Computed values

Boltzmann equation in r²SCAN predicts that Ca3WO6 in P21/c has an off-diagonal share of the lattice thermal conductivity at 300 K from r2SCAN Boltzmann transport of 24.62 %, a max/min LTC anisotropy at 300 K (DFT-r2SCAN + BTE) of 1.10, a smallest eigenvalue of the κ_L tensor at 300 K (r2SCAN-BTE) of 2.48 W/(m K), a mean fractional phonon linewidth ⟨Γ/ω⟩ at T = 300 K from r²SCAN of 4.3 % and a r²SCAN-calculated mean κ_ph at 300 K of 2.61 W/(m K).
Boltzmann equation in r²SCAN predicts that Sr2Sc2Ge2O in I4/mmm has an off-diagonal share of the lattice thermal conductivity at 300 K from r2SCAN Boltzmann transport of 2.04 % and an average relative linewidth ⟨Γ/ω⟩ at 300 K from the r2SCAN phonon Boltzmann equation of 1.17 %.
Boltzmann equation in r²SCAN gives Ra3Lu4O9 in R-3 an off-diagonal share of the lattice thermal conductivity at 300 K from r2SCAN Boltzmann transport of 26.04 %, a r2SCAN anisotropy ratio (max/min) of the lattice thermal conductivity κ_L at 300 K of 1.13, a κ_lat along the lowest-conductivity axis (T = 300 K, r²SCAN) of 1.75 W/(m K), a mean fractional phonon linewidth ⟨Γ/ω⟩ at T = 300 K from r²SCAN of 4.3 % and an average κ_L at 300 K (BTE, r2SCAN) of 1.82 W/(m K).
Boltzmann equation in r²SCAN gives Ga2GeO4F2 in Pnma an off-diagonal share of the lattice thermal conductivity at 300 K from r2SCAN Boltzmann transport of 4.42 %, a max/min LTC anisotropy at 300 K (DFT-r2SCAN + BTE) of 1.05, a smallest eigenvalue of the κ_L tensor at 300 K (r2SCAN-BTE) of 12.04 W/(m K), an average relative linewidth ⟨Γ/ω⟩ at 300 K from the r2SCAN phonon Boltzmann equation of 1.31 % and a r²SCAN-calculated mean κ_ph at 300 K of 12.3 W/(m K).
Boltzmann equation in r²SCAN predicts that BeSnP2 in I-42d has an off-diagonal share of the lattice thermal conductivity at 300 K from r2SCAN Boltzmann transport of 0.39 %, a max/min LTC anisotropy at 300 K (DFT-r2SCAN + BTE) of 1.12, a smallest eigenvalue of the κ_L tensor at 300 K (r2SCAN-BTE) of 33.06 W/(m K), an average relative linewidth ⟨Γ/ω⟩ at 300 K from the r2SCAN phonon Boltzmann equation of 0.28 % and an average κ_L at 300 K (BTE, r2SCAN) of 35.65 W/(m K).
Boltzmann equation in r²SCAN predicts that monoclinic Cu2SiS3 in Cc has an off-diagonal share of the lattice thermal conductivity at 300 K from r2SCAN Boltzmann transport of 3.42 %, a max/min LTC anisotropy at 300 K (DFT-r2SCAN + BTE) of 1.20, a smallest eigenvalue of the κ_L tensor at 300 K (r2SCAN-BTE) of 4.23 W/(m K), an average relative linewidth ⟨Γ/ω⟩ at 300 K from the r2SCAN phonon Boltzmann equation of 3.80 % and an average κ_L at 300 K (BTE, r2SCAN) of 4.54 W/(m K). In the lab, Cu2SiS3 (Cc) shows a thermal conductivity of 1.2 W/(m K) (low-temperature allotrope, polycrystal, 298 K).
Boltzmann equation in r²SCAN gives AgCuAl2Se4 in I-42m an off-diagonal share of the lattice thermal conductivity at 300 K from r2SCAN Boltzmann transport of 5.21 %, a max/min LTC anisotropy at 300 K (DFT-r2SCAN + BTE) of 1.63, a smallest eigenvalue of the κ_L tensor at 300 K (r2SCAN-BTE) of 1.64 W/(m K), an average relative linewidth ⟨Γ/ω⟩ at 300 K from the r2SCAN phonon Boltzmann equation of 3.12 % and a r²SCAN-calculated mean κ_ph at 300 K of 2.3 W/(m K).
Boltzmann equation in r²SCAN predicts that CuAlTeSe in Cc has an off-diagonal share of the lattice thermal conductivity at 300 K from r2SCAN Boltzmann transport of 1.27 %, a max/min LTC anisotropy at 300 K (DFT-r2SCAN + BTE) of 1.17, a smallest eigenvalue of the κ_L tensor at 300 K (r2SCAN-BTE) of 6.10 W/(m K), an average relative linewidth ⟨Γ/ω⟩ at 300 K from the r2SCAN phonon Boltzmann equation of 1.55 % and a r²SCAN-calculated mean κ_ph at 300 K of 6.6 W/(m K).
Boltzmann equation in r²SCAN gives 3R-silver aluminate an off-diagonal share of the lattice thermal conductivity at 300 K from r2SCAN Boltzmann transport of 0.41 %, a max/min LTC anisotropy at 300 K (DFT-r2SCAN + BTE) of 1.23, a smallest eigenvalue of the κ_L tensor at 300 K (r2SCAN-BTE) of 37.38 W/(m K), an average relative linewidth ⟨Γ/ω⟩ at 300 K from the r2SCAN phonon Boltzmann equation of 0.86 % and a r²SCAN-calculated mean κ_ph at 300 K of 43.1 W/(m K).
Boltzmann equation in r²SCAN predicts that Cu2BeSnSe4 in I-4 has an off-diagonal share of the lattice thermal conductivity at 300 K from r2SCAN Boltzmann transport of 1.65 %, a max/min LTC anisotropy at 300 K (DFT-r2SCAN + BTE) of 1.03, a smallest eigenvalue of the κ_L tensor at 300 K (r2SCAN-BTE) of 6.25 W/(m K), an average relative linewidth ⟨Γ/ω⟩ at 300 K from the r2SCAN phonon Boltzmann equation of 1.87 % and an average κ_L at 300 K (BTE, r2SCAN) of 6.31 W/(m K).
Boltzmann equation in r²SCAN predicts that yttrium carbodiimide (Y2(CN2)3) in R-3c has an off-diagonal share of the lattice thermal conductivity at 300 K from r2SCAN Boltzmann transport of 11.56 %, a max/min LTC anisotropy at 300 K (DFT-r2SCAN + BTE) of 1.59, a smallest eigenvalue of the κ_L tensor at 300 K (r2SCAN-BTE) of 2.46 W/(m K), an average relative linewidth ⟨Γ/ω⟩ at 300 K from the r2SCAN phonon Boltzmann equation of 3.28 % and a r²SCAN-calculated mean κ_ph at 300 K of 2.95 W/(m K).
Boltzmann equation in r²SCAN predicts that BeSiBiP in Cc has an off-diagonal share of the lattice thermal conductivity at 300 K from r2SCAN Boltzmann transport of 0.08 %, a max/min LTC anisotropy at 300 K (DFT-r2SCAN + BTE) of 1.07, a smallest eigenvalue of the κ_L tensor at 300 K (r2SCAN-BTE) of 33.00 W/(m K), an average relative linewidth ⟨Γ/ω⟩ at 300 K from the r2SCAN phonon Boltzmann equation of 0.41 %, an average κ_L at 300 K (BTE, r2SCAN) of 33.83 W/(m K) and a r²SCAN κ_l,avg at T = 300 K and grain size d = 20 nm of 2.87 W/(m K).
Boltzmann equation in r²SCAN gives cubic cadmium telluride an off-diagonal share of the lattice thermal conductivity at 300 K from r2SCAN Boltzmann transport of 1.84 %, a max/min LTC anisotropy at 300 K (DFT-r2SCAN + BTE) of 1.00, a smallest eigenvalue of the κ_L tensor at 300 K (r2SCAN-BTE) of 6.04 W/(m K), an average relative linewidth ⟨Γ/ω⟩ at 300 K from the r2SCAN phonon Boltzmann equation of 2.70 % and a r²SCAN-calculated mean κ_ph at 300 K of 6.04 W/(m K). As measured, it has a thermal conductivity of 0.06 W/(cm K) (300 K).
Boltzmann equation in r²SCAN predicts that wurtz-stannite Ag2CdGeS4 has an off-diagonal share of the lattice thermal conductivity at 300 K from r2SCAN Boltzmann transport of 18.09 %, a max/min LTC anisotropy at 300 K (DFT-r2SCAN + BTE) of 1.53, a smallest eigenvalue of the κ_L tensor at 300 K (r2SCAN-BTE) of 0.58 W/(m K), an average relative linewidth ⟨Γ/ω⟩ at 300 K from the r2SCAN phonon Boltzmann equation of 4.59 % and an average κ_L at 300 K (BTE, r2SCAN) of 0.72 W/(m K).
Boltzmann equation in r²SCAN gives orthorhombic yttrium fluoride an off-diagonal share of the lattice thermal conductivity at 300 K from r2SCAN Boltzmann transport of 12.41 %, a r2SCAN anisotropy ratio (max/min) of the lattice thermal conductivity κ_L at 300 K of 1.57, a κ_lat along the lowest-conductivity axis (T = 300 K, r²SCAN) of 3.18 W/(m K), a mean fractional phonon linewidth ⟨Γ/ω⟩ at T = 300 K from r²SCAN of 2.5 % and an average κ_L at 300 K (BTE, r2SCAN) of 4.38 W/(m K).
Boltzmann equation in r²SCAN gives ordered AlSb0.5P0.5 in I-42d an off-diagonal share of the lattice thermal conductivity at 300 K from r2SCAN Boltzmann transport of 0.49 %, a max/min LTC anisotropy at 300 K (DFT-r2SCAN + BTE) of 1.08, a smallest eigenvalue of the κ_L tensor at 300 K (r2SCAN-BTE) of 29.73 W/(m K), an average relative linewidth ⟨Γ/ω⟩ at 300 K from the r2SCAN phonon Boltzmann equation of 0.40 %, an average κ_L at 300 K (BTE, r2SCAN) of 31.31 W/(m K) and a r²SCAN κ_l,avg at T = 300 K and grain size d = 20 nm of 3.65 W/(m K).